Calculated properties

## 6H-SiC (space group P63mc), 12 GPa, starting geometry P63mc (variant 2)
non-SCC DFTB (tight binding) results
H − H(P63mc, form 1): -2.90 meV atom⁻¹